Computed values

Cu₃Mg₂Ca (space group P4/mmm) was studied in HSE06, where its enthalpy of formation equals -0.04 eV atom⁻¹. Cu₂SrSi₂ (space group Fmmm) was studied in PBEsol, where its c-axis lattice parameter equals 9.832 angstrom, its density equals 5.330 g/cm^3, its average nearest-neighbor distance equals 2.564 angstrom and its Sr–neighbour distance averaged over the 16 closest atoms equals 3.195 angstrom.